Simulation summary

Compound  Symmetry  Case  Functional  Result
MgZr2Pd9  P4/mmm  neutral Zr-on-Pd antisite (site 3 of 4), 24-atom cell  r2SCAN+SOC  average DOS within approximately ±0.4 eV of the Fermi level 0.422 states/eV per atom
Ru2Cl5Br  #38  Se_Cl center (site 1 of 3), 1/20 substitution  BEEF-vdW  average DOS within approximately ±0.4 eV of the Fermi level 0.734 states/eV per atom
Ni3Sn-type Ti3In  -  Ga_In center, 1/6 substitution  optPBE-vdW  average DOS within approximately ±0.4 eV of the Fermi level 1.292 states/eV per atom
BaMg6Zn4  #187  Mg_i[0] center, calculated in a cell of 33 atoms  DFT (PBEsol)  average DOS within approximately ±0.4 eV of the Fermi level 0.377 states/eV per atom
CrAu12In3  P4/mmm  -  r2SCAN meta-GGA  average DOS within approximately ±0.4 eV of the Fermi level 0.342 states/eV per atom; DOS spin polarization near EF -1.16 %; maximum local spin moment 4.026 μ_B
SrPt4ZnSb  #2  Vac_Pt[0] center (site 2 of 4), calculated in a cell of 42 atoms  r2SCAN+SOC  average DOS within approximately ±0.4 eV of the Fermi level 0.352 states/eV per atom
WP2  Cmc21  Ag substituting for W, 12.5% Ag  DFT (PBEsol)  average DOS within approximately ±0.4 eV of the Fermi level 0.270 states/eV per atom
hexagonal MnCoGe  P63/mmc  Ga substituting for Co, 1 in 12  GAM  average DOS within approximately ±0.4 eV of the Fermi level 0.673 states/eV per atom; DOS spin polarization near EF -38.56 %; total spin magnetic moment of the cell 50.43 μ_B; maximum local spin moment 3.520 μ_B
TaNb2C2  #166  -  DFT (PBEsol)  average DOS within approximately ±0.4 eV of the Fermi level 0.402 states/eV per atom
Ti3SiO  #63  -  r2SCAN+D3(BJ)  average DOS within approximately ±0.4 eV of the Fermi level 0.453 states/eV per atom
MgYSn2  #121  Vac_Mg[0] center, calculated in a cell of 32 atoms  HSE06 hybrid DFT  average DOS within approximately ±0.4 eV of the Fermi level 0.284 states/eV per atom
Mg2YPd  #63  Au_Pd center, 1/6 substitution  BEEF-vdW  average DOS within approximately ±0.4 eV of the Fermi level 0.589 states/eV per atom
Zn4P2Sb3As3  #1  -  DFT (PBEsol)  average DOS within approximately ±0.4 eV of the Fermi level 0.161 states/eV per atom; formation energy referenced to the Cmc21 phases of Zn2PSb3 and Zn2PAs3 -4.411 meV per atom
Au2AgTe4  #15  Vac_Ag[0] center, calculated in a cell of 28 atoms  DFT (PBEsol)  average DOS within approximately ±0.4 eV of the Fermi level 0.452 states/eV per atom
Ir5Rh2Co7  P3m1  Pt substituting for Co (site 6 of 7), 4.76% Pt  DFT (PBEsol)  average DOS within approximately ±0.4 eV of the Fermi level 1.217 states/eV per atom; DOS spin polarization near EF -7.44 %; total spin magnetic moment of the cell 37.78 μ_B; maximum local spin moment 1.805 μ_B
Ga2Al2N3P  #160  Vac_N[0] center (site 3 of 3), calculated in a cell of 32 atoms  DFT (PBEsol)  average DOS within approximately ±0.4 eV of the Fermi level 0.170 states/eV per atom
MgPd4In3  #139  Pd_Mg[0] center, calculated in a cell of 32 atoms  r2SCAN+D3(BJ)-ATM  average DOS within approximately ±0.4 eV of the Fermi level 0.341 states/eV per atom
Sr2Pd2Ag  #127  -  r2SCAN meta-GGA  average DOS within approximately ±0.4 eV of the Fermi level 0.424 states/eV per atom
Sr3RuO6  #148  -  r2SCAN+rVV10  average DOS within approximately ±0.4 eV of the Fermi level 0.363 states/eV per atom; DOS spin polarization near EF 98.40 %; maximum local spin moment 1.307 μ_B
Bi2In3SbTe9  Cm  -  rVV10  average DOS within approximately ±0.4 eV of the Fermi level 0.356 states/eV per atom; Voigt–Reuss–Hill shear modulus 12.35 GPa; modulus of elasticity (Hill average) 32.94 GPa; Hill-averaged Poisson ratio 0.334
Zr5Ga4  #193  Ta_Zr center (14-fold site), 1/20 substitution  r2SCAN-L  average DOS within approximately ±0.4 eV of the Fermi level 0.885 states/eV per atom
diiron silicide (Fe2Si)  #164  Sb_Si center, x_Sb = 25%  HISS  average DOS within approximately ±0.4 eV of the Fermi level 0.320 states/eV per atom; DOS spin polarization near EF -30.39 %; total spin magnetic moment of the cell 19.9 μ_B; maximum local spin moment 3.166 μ_B
Pt5InBi  #123  -  r2SCAN+SOC  average DOS within approximately ±0.4 eV of the Fermi level 0.371 states/eV per atom
TiPd5Sb  P4/mmm  neutral Pd-on-Sb antisite, 28-atom cell  HSE06 hybrid DFT  average DOS within approximately ±0.4 eV of the Fermi level 0.169 states/eV per atom
Zr2Ti2Fe2As3  #38  -  HSE06 hybrid DFT  average DOS within approximately ±0.4 eV of the Fermi level 0.513 states/eV per atom
RuO2  Pa-3  As substituting for Ru, 1 in 8  r2SCAN meta-GGA  average DOS within approximately ±0.4 eV of the Fermi level 0.560 states/eV per atom
LaSc2NO2  #164  Vac_N[0] center, calculated in a cell of 24 atoms  DFT-LDA  average DOS within approximately ±0.4 eV of the Fermi level 0.350 states/eV per atom
A15 V3Pd  #223  As_Pd center, x_As = 25%  HSE06 hybrid DFT  average DOS within approximately ±0.4 eV of the Fermi level 0.597 states/eV per atom
Pt2NiCu2Al7  #8  -  HISS  average DOS within approximately ±0.4 eV of the Fermi level 0.342 states/eV per atom
AuCu3Sn2Bi2  #156  -  DFT (PBEsol)  average DOS within approximately ±0.4 eV of the Fermi level 0.407 states/eV per atom
Ba2HfNbO6  #139  -  vdW-DF-C09  average DOS within approximately ±0.4 eV of the Fermi level 0.235 states/eV per atom
HfMo2  #227  Vac_Mo[0] center, calculated in a cell of 24 atoms  r2SCAN meta-GGA  average DOS within approximately ±0.4 eV of the Fermi level 0.746 states/eV per atom